* ThCr2Si2-type BaPd2As2, Cs_Ba defect, sublattice concentration 1/5: PBEsol substitutional energy 2.47 eV
* Sr4CuCoN4 in C2/m, (100) surface, 18.6 Å film: r2SCAN ionization potential 1.89 eV
* (111)-oriented L12 Pd3Fe surface in Pm-3m, No. 221, film thickness 4.5 Å: PBE average distance from each atom to its closest neighbor 2.582 Å, film thickness (nucleus to nucleus) 2.280 Å, minimum distance between any two atoms 2.582 Å
* Ni2SSe in P-6m2, (11-20) surface, 3.6 Å film: PET-OMat-S (machine-learned potential) surface formation energy 0.14 J/m²
* Sn4As3 in R-3m, No. 166: PBEsol electronic density of states near the Fermi level (within about 0.4 eV) 0.345 states/eV per atom
* TaCuAl2 in Fmmm: PBE V/N 15.6 A^3/atom
* ordered W0.5Mo0.5Si2 in C2/m, No. 12, v_Si^{0} defect (next to 3 Mo, 5 Si and 2 W), supercell of 36 atoms: PBE electronic density of states near the Fermi level (within about 0.4 eV) 0.297 states/eV per atom
* TiMo2Si6 in C222, No. 21: PET-MAD-S 1.6 (machine-learned potential) formation energy -0.46 eV per atom
* Ga6SeS5, atomically thin sheet: PBE average distance from each atom to its closest neighbor 2.371 Å, distance between the outermost atomic planes 5.075 Å, a-axis lattice constant 3.677 Å, b-axis lattice constant 21.83 Å, mean Se–neighbor distance (3 nearest neighbors) 2.495 Å, mean S–neighbor distance (3 nearest neighbors) 2.372 Å
* Ga5As2Sb3 in R3m, (11-20) surface, 4.3 Å film: PBE surface formation energy 0.35 J/m²
* (010)-oriented CoV2Se4 surface in C2/m, No. 12, film thickness 6.7 Å: LDA (remark: doubtful: it includes the strain energy of another functional's geometry) surface formation energy 0.95 J/m²
* GeS, As substituting for S in a sheet, 1 in 16: SevenNet-0 (machine-learned potential) substitutional energy 0.99 eV